| crystal | space group | system | functional | remark | result |
|---|---|---|---|---|---|
| trigonal ordered MoSe0.25Te1.75 | P3m1 | point defect I_Te (site 3 of 7), 1/21 substitution | DFT (LDA) | doubtful: it includes the strain energy of another functional's geometry | substitution energy 0.12 eV |
| Al2PAs | R3m | (11-20) surface, 3.9 Å film | DFT-PBEsol | - | average nearest-neighbour interatomic distance 2.332 Å; film thickness t from the outermost nuclear positions 2.563 Å; minimum interatomic distance 2.298 Å |